DFT-PBEsol predicts that a neutral La vacancy in LaYCN$_{2}$O$_{2}$ in P3m1, no. 156 (supercell size: 28 atoms) has a net magnetic moment of the simulation cell (spin only) of 3 μB and a largest local spin magnetic moment μ$_{spin}$ of 0.492 μB.

BLYP gives Bi substituting for Ge in YAlGeO5 in Pbam (1 in 4) (remark: doubtful) a net magnetic moment of the simulation cell (spin only) of 0.499 μB and a largest local spin magnetic moment μ$_{spin}$ of 0.105 μB.

AM05 gives a neutral Se vacancy (site 4 of 4) in Pb$_{7}$SSe$_{4}$Te$_{2}$ in I4mm, no. 107 (supercell size: 28 atoms) a net magnetic moment of the simulation cell (spin only) of 0.000 μB and a largest local spin magnetic moment μ$_{spin}$ of 0.000 μB.

r²SCAN+D3(BJ) predicts that Sb incorporated on the Te sublattice (site 2 of 4) in Cd$_{5}$ZnSe$_{2}$Te$_{4}$ in P3m1, no. 156 (substitution level 1/16) (remark: doubtful: the moment doesn't fit the electron count, so bands are partly filled on this k-mesh) has a net magnetic moment of the simulation cell (spin only) of 0.778 μB and a largest local spin magnetic moment μ$_{spin}$ of 0.186 μB.

rev-vdW-DF2 predicts that P incorporated on the S sublattice (site 2 of 4) in SnPtS$_{4}$ in P3m1, no. 156 (substitution level 1/16) (remark: doubtful: the moment doesn't fit the electron count, so bands are partly filled on this k-mesh) has a net magnetic moment of the simulation cell (spin only) of 0.876 μB and a largest local spin magnetic moment μ$_{spin}$ of 0.146 μB.

DFT-PBEsol gives Br incorporated on the O sublattice (4-fold site) in BaSiP$_{2}$O$_{8}$ in C2/m, no. 12 (substitution level 1/24) a net magnetic moment of the simulation cell (spin only) of 1 μB and a largest local spin magnetic moment μ$_{spin}$ of 0.222 μB.

DFT-HSE06 gives Sb incorporated on the Se sublattice in Ba$_{2}$Ag$_{2}$NiO$_{2}$Se$_{2}$ in I4/mmm, no. 139 (substitution level 1/8) (remark: doubtful: the cells may be in different spin or electronic states, so their differences needn't come from the stated change) a net magnetic moment of the simulation cell (spin only) of 6.013 μB.

DFT-PBEsol predicts that a neutral Ni vacancy (8-fold site) in LaNi$_{4}$Au in P$\bar{6}$m2, no. 187 (supercell size: 36 atoms) (remark: doubtful) has a net magnetic moment of the simulation cell (spin only) of 4.387 μB.

SOGGA gives a neutral Al-on-Sb antisite (site 1 of 4) in Ga4AlAsSb4 in Imm2 (30-atom cell) (remark: doubtful) a net magnetic moment of the simulation cell (spin only) of 0.212 μB and a largest local spin magnetic moment μ$_{spin}$ of 0.015 μB.

DFT-HSE06 predicts that Bi incorporated on the Te sublattice (site 6 of 6) in MgCdTe$_{2}$ in Pmm2, no. 25 (x_Bi = 8.33%) (remark: doubtful: differences from other cells or methods may come from unequal k-meshes, smearings or other settings) has a net magnetic moment of the simulation cell (spin only) of 0.998 μB and a largest local spin magnetic moment μ$_{spin}$ of 0.320 μB.

DFT-HSE06 gives P incorporated on the S sublattice (site 2 of 2) in MnCr$_{2}$GeS$_{6}$ in R3, no. 146 (substitution level 1/18) a net magnetic moment of the simulation cell (spin only) of 28.08 μB and a largest local spin magnetic moment μ$_{spin}$ of 3.764 μB.

DFT-PBEsol predicts that a neutral Mg vacancy (site 2 of 2) in Mg$_{2}$CdZnO$_{4}$ in P4/mmm, no. 123 (supercell size: 32 atoms) (remark: doubtful) has a net magnetic moment of the simulation cell (spin only) of 0.231 μB and a largest local spin magnetic moment μ$_{spin}$ of 0.034 μB.

GAM gives neutral Co on the Cl site (site 1 of 2) in Sc$_{7}$CoCl$_{12}$ in R$\bar{3}$, no. 148 (supercell size: 40 atoms) a net magnetic moment of the simulation cell (spin only) of 0.000 μB and a largest local spin magnetic moment μ$_{spin}$ of 0.761 μB.

vdW-DF2 gives a neutral As self-interstitial in In$_{3}$GaAs$_{4}$ in Pm, no. 6 (supercell size: 32 atoms) a net magnetic moment of the simulation cell (spin only) of 0.926 μB and a largest local spin magnetic moment μ$_{spin}$ of 0.192 μB.

TASK gives neutral Cr on the Mn site in MnCr$_{2}$Se$_{4}$ in P$\bar{1}$, no. 2 (supercell size: 28 atoms) a net magnetic moment of the simulation cell (spin only) of 1.002 μB and a largest local spin magnetic moment μ$_{spin}$ of 4.336 μB.

TM gives a neutral Co vacancy in Ca$_{2}$CoCuN$_{2}$ in Pmmm, no. 47 (supercell size: 24 atoms) a net magnetic moment of the simulation cell (spin only) of 1.015 μB and a largest local spin magnetic moment μ$_{spin}$ of 1.292 μB.

DFT-PBEsol gives WIrCo2 in Ama2 a net magnetic moment of the simulation cell (spin only) of 5.646 μB and a largest local spin magnetic moment μ$_{spin}$ of 0.541 μB.

r²SCAN+D4 gives In incorporated on the Hg sublattice in copper tetraiodomercurate (Cu$_{2}$HgI$_{4}$) in P$\bar{4}$2m, no. 111 (substitution level 1/4) a net magnetic moment of the simulation cell (spin only) of 0.926 μB and a largest local spin magnetic moment μ$_{spin}$ of 0.228 μB.

DFT-r2SCAN gives Re substituting for Ni in hcp Ni in P63/mmc (1 in 36) (remark: doubtful) a net magnetic moment of the simulation cell (spin only) of 22.57 μB.

vdW-DF-cx gives O incorporated on the N sublattice in potassium cyanide (KCN) in Pmmn, no. 59 (substitution level 1/8) a net magnetic moment of the simulation cell (spin only) of 1 μB and a largest local spin magnetic moment μ$_{spin}$ of 0.276 μB.

DFT-r2SCAN predicts that a neutral vanadium vacancy (next to 6 O) in MgV$_{3}$O$_{4}$F$_{4}$ in Pm, no. 6 (supercell size: 24 atoms) has a net magnetic moment of the simulation cell (spin only) of 5 μB and a largest local spin magnetic moment μ$_{spin}$ of 1.518 μB.

DFT-r2SCAN predicts that Cr incorporated on the Ge sublattice in Zr$_{3}$GeO$_{8}$ in I$\bar{4}$2m, no. 121 (substitution level 1/4) has a net magnetic moment of the simulation cell (spin only) of 2 μB and a largest local spin magnetic moment μ$_{spin}$ of 1.657 μB.

HLE17 gives a neutral Mg vacancy in Mg2GeSi2O8 in C2/m (26-atom cell) a net magnetic moment of the simulation cell (spin only) of 2 μB and a largest local spin magnetic moment μ$_{spin}$ of 0.786 μB.

LDA+U gives Nb substituting for V in SrVSi2O7 in P21/m (1 in 4) (remark: doubtful: the run may have ended in a false, metastable or unconverged electronic or spin state) a net magnetic moment of the simulation cell (spin only) of 2 μB.